## free-standing (110) slab of monoclinic (P21/c) HfO2 with 8 cation layers, with 1 H2O taken up on each face per 38 Å² cell
one-shot HSE06 on r²SCAN+rVV10 orbitals and geometries results
remark: this method missed its lab check; sensitive to the arrangement of H; the k-mesh can miss a band edge
average bulk-referenced IP of the two surfaces: 7.66 eV

## Rh [Fm-3m], Ga on Rh's site
r²SCAN + defect scattering theory results
specific residual resistivity (dilute limit): 3.17 μΩ cm per at.%

## hydroxylated wurtzite ZnO(0001) with 5.6 nm⁻² bridging OH, dosed to an adsorbed HCl coverage of 3.7 nm⁻², reaction HCl(g) → HCl(surface, split or whole), 1.08 nm² cell
HSE06//r²SCAN+rVV10 results
remark: not checked against measurements; a rebuilt layer, which a real surface needn't reach; the polar slab has an unscreened field
mean reaction energy between zero coverage and this coverage: -1.97 eV
average ΔE of reaction over the coverage range from 1.9 per nm² to the present coverage: -1.73 eV

## benzotriazole adsorbed on fluorinated α-Al2O3(0001), with 15.3 bridging F per nm², coverage 0.73 per nm², intact
ωB97M-V//r²SCAN+rVV10 results
remark: not checked against measurements
adsorption energy E_ads (negative = exothermic): -0.59 eV

## the gas-phase dissociation Ti(NH2)2(NMe2)⁻ → Ti(NH2)(NMe2)⁻ + NH2
ωB97M-V//ωB97X-D3(BJ) results
remark: not checked against measurements; a ground state's spin is unsure; spin-contaminated; the ion is at best metastable
energy of dissociation at 0 K: 3.63 eV

## gaseous TiF(NMe2), name: (dimethylamido)fluorotitanium
binary-encounter-Bethe (BEB) theory on Hartree-Fock orbitals with an ωB97M-V threshold results
remark: not checked against measurements; Hartree-Fock's electronic state may differ from DFT's
maximum total electron ionization cross section σ_max: 12.1 Å²
electron energy at the ionization cross section maximum: 83 eV

## adsorbate-free Mo(110), surface Mo atom (bonded to 10 Mo, and to Ru of the adsorbate; 0.1 Å above the adsorbate-free surface's top heavy atom) beside intact adsorbed (2,4-dimethylpentadienyl)(ethylcyclopentadienyl)ruthenium, coverage 0.89 per nm²
r²SCAN+rVV10 results
remark: partly dissociated, with a bond stretched by over 18%
shortest Mo–Mo bond: 2.66 Å
largest bonded Mo–Mo distance: 3.18 Å
r(Mo_surf–Ru_ads): 3.17 Å

## amorphous In-Zn oxide (In:Zn = 1:1), O atom (neighbours Zn at 1.99 Å (which has 3 O), In at 2.08 Å (5 O), In at 2.11 Å (5 O), Zn at 2.42 Å (4 O); 2.39 Å from the defect) at an O vacancy (charge 0; the missing O was bonded to 1 In and 3 Zn; nearest metals Zn at 1.5 Å, Zn at 1.7 Å, Zn at 1.7 Å, Zn at 2.7 Å and In at 3.0 Å)
LAK with a full core hole on r²SCAN geometries results
remark: such values missed their lab check; a learned potential made the glass; it may ionize in a larger cell; includes a lasting rearrangement of the glass
chemical shift of the O K absorption edge onset vs. the same atom with the defect absent: -0.65 eV
change in oxygen K-edge X-ray absorption centroid energy from that of the same atom without the defect: -0.25 eV